DFT results

Be12Ti [I4/mmm] by DFT-PBEsol -> density of states within about 0.4 eV of the Fermi energy 0.219 states/eV per atom
PtRu<sub>11</sub> [Pmm2] by LDA (VWN) -> density of states within about 0.4 eV of the Fermi energy 0.869 states/eV per atom
Co<sub>5</sub>Rh<sub>2</sub>Ru<sub>2</sub>Ta<sub>3</sub> [Pmm2], (001)-plane biaxial strain: +3% by DFT-PBE -> density of states within about 0.4 eV of the Fermi energy 1.095 states/eV per atom, E(ε) − E(0) 22.75 meV atom⁻¹, mean in-plane normal stress in the tension-positive convention 8.699 GPa
MnCoN [Pnma] by DFT (LDA) -> density of states within about 0.4 eV of the Fermi energy 0.846 states/eV per atom, degree of spin polarisation around E<sub>F</sub> -7.61 %, maximum local spin moment 2.474 μ_B
NbTi<sub>3</sub>Hf<sub>2</sub>N<sub>6</sub> [C2/m] by DFT-r2SCAN -> density of states within about 0.4 eV of the Fermi energy 0.405 states/eV per atom
BiSrNO<sub>2</sub> [I4/mcm] by DFT (LDA) (remark: doubtful) -> density of states within about 0.4 eV of the Fermi energy 0.415 states/eV per atom
cupric oxide (CuO) [P6<sub>3</sub>/mmc] by TPSS (remark: doubtful) -> density of states within about 0.4 eV of the Fermi energy 0.924 states/eV per atom
LuSbBi [C2] by vdW-DF-cx -> density of states within about 0.4 eV of the Fermi energy 0.374 states/eV per atom
delta-MoN [P63mc], -3% uniaxial strain along [0001] by MS2 -> density of states within about 0.4 eV of the Fermi energy 0.357 states/eV per atom
Sn<sub>4</sub>In<sub>3</sub>Ag<sub>5</sub> [Pmm2] by DFT-PBEsol -> density of states within about 0.4 eV of the Fermi energy 0.367 states/eV per atom
Pt [Fm-3m] by DFT (LDA) -> density of states within about 0.4 eV of the Fermi energy 1.559 states/eV per atom
rhenium sulfide selenide (ReSeS) [P-3m1] by revTPSS -> density of states within about 0.4 eV of the Fermi energy 0.858 states/eV per atom
PtFe<sub>2</sub>Co [P4/mmm], same cell size and shape as RuFe<sub>2</sub>Pt by DFT-PBEsol -> density of states within about 0.4 eV of the Fermi energy 1.090 states/eV per atom, maximum local spin moment 2.773 μ_B
Ti<sub>6</sub>HfC<sub>7</sub> [R-3m], pressurized to 12 GPa by LAK -> density of states within about 0.4 eV of the Fermi energy 0.126 states/eV per atom
Ni<sub>6</sub>CoFe<sub>7</sub> [P4/mmm], -1.2% [001] uniaxial strain by DFT-PBEsol -> density of states within about 0.4 eV of the Fermi energy 0.957 states/eV per atom, degree of spin polarisation around E<sub>F</sub> -19.82 %, maximum local spin moment 2.519 μ_B, E(ε) − E(0) 0.915 meV atom⁻¹, σ (uniaxial, tension positive) -2.003 GPa
LuBi2 [Cmce] by PW91 -> density of states within about 0.4 eV of the Fermi energy 0.448 states/eV per atom
RuMn [Amm2] by DFT (LDA) -> density of states within about 0.4 eV of the Fermi energy 1.035 states/eV per atom
ordered Mo<sub>0.5</sub>W<sub>0.5</sub>AlN<sub>2</sub> [P3m1], -0.75% [0001] uniaxial strain by DFT-PBE -> density of states within about 0.4 eV of the Fermi energy 0.589 states/eV per atom
MnFeO<sub>2</sub> [C2/m] by DFT-PBEsol (remark: doubtful) -> density of states within about 0.4 eV of the Fermi energy 0.697 states/eV per atom
AlB<sub>5</sub>N<sub>5</sub>P [P3m1] by DFT-r2SCAN -> density of states within about 0.4 eV of the Fermi energy 0.263 states/eV per atom
Fe<sub>7</sub>Si<sub>4</sub> [P-6m2], same cell size and shape as Fe<sub>7</sub>Ge<sub>4</sub> by DFT-PBE -> density of states within about 0.4 eV of the Fermi energy 0.866 states/eV per atom, degree of spin polarisation around E<sub>F</sub> -31.31 %, maximum local spin moment 2.392 μ_B
V<sub>6</sub>PN<sub>2</sub> [P312] by DFT (LDA) (remark: doubtful: the average over energy may be far from the value at the Fermi level itself, and can even change the other way) -> density of states within about 0.4 eV of the Fermi energy 0.714 states/eV per atom
CdI2-type iron(II) iodide, (0001)-plane biaxial strain: -4.5% by DFT-PBEsol -> density of states within about 0.4 eV of the Fermi energy 1.013 states/eV per atom, maximum local spin moment 3.234 μ_B [observed: unstrained FeI2 (CdI2 type, P-3m1): ordered moment = 3.7 μB (for Fe)]
Tc<sub>2</sub>Sr<sub>3</sub>O<sub>8</sub> [R-3m], same cell size and shape as Sr<sub>3</sub>Mn<sub>2</sub>O<sub>8</sub> by DFT-r2SCAN -> density of states within about 0.4 eV of the Fermi energy 0.727 states/eV per atom